Fm-3m KH(100) on a R3m MoS$_2$(0001) substrate; r²SCAN+rVV10; work of separation 0.292 J/m²; shortest distance across 3.38 Å; interface dipole -0.991 eV
F-43m ZnTe(110)/P2$_1$2$_1$2$_1$ BeO$_2$H$_2$(001) interface; r²SCAN+rVV10 with HSE06 band edges; valence offset (film less substrate) 4.22 eV; conduction offset (film less substrate) -1.35 eV
Ibam SiSe$_2$(010) on a Pna2$_1$ CdP$_2$(100) substrate; r²SCAN+rVV10; work of separation 0.264 J/m²; shortest distance across 2.92 Å; interface dipole -0.396 eV
ZnS$_{1-x}$Te$_x$ (x = 0.1875)/ZnSe heterostructure on ZnSe(001); HSE06 with spin–orbit coupling; electron barrier from the first layer into the second -0.0888 eV; hole barrier from the first layer into the second 0.0969 eV; calculated first layer's gap 2.32 eV; calculated second layer's gap 2.32 eV
YOBr/HfSeS van der Waals heterostructure; r²SCAN+rVV10 with HSE06 band edges (remark: this method failed a lab check: barrier for holes); hole barrier from the lower sheet into the upper 1.88 eV
Fm-3m Ag(111) on a Fm-3m La(111) substrate, fit 2; r²SCAN+rVV10; work of separation 2.11 J/m²; shortest distance across 3.02 Å; contact potential 1.19 eV
R-3m Sr$_2$NBr(10-14)/P-42m AgIn$_5$Se$_8$(001) interface; r²SCAN+rVV10 with HSE06 band edges; valence offset (film less substrate) 0.828 eV; conduction offset (film less substrate) 2.53 eV
Y3Si5 on SiGe(110); r²SCAN with HSE06 band edges; electron barrier 0.854 eV; hole barrier 0.181 eV